Po₃Ra (P4/mbm, #127) by GGA-PBEsol -> atomic volume 37.7 Å3/atom
AgCoRu₂ (P3m1, #156), (112̄0) facet, 4.0 Å film by r²SCAN -> net spin moment 0.80 μB per atom